DFT results

Within r2SCAN with independent particles and r2SCAN's gap, where absorption reaches 1 per μm, silver zinc tin sulfide (I-4, #82) is found to have a photon energy at which the absorption coefficient reaches 1 μm⁻¹ of 1.12 eV.

KGa5Sn8O16 (I-4) was studied in r²SCAN, where its formation energy equals -1.56 eV/atom.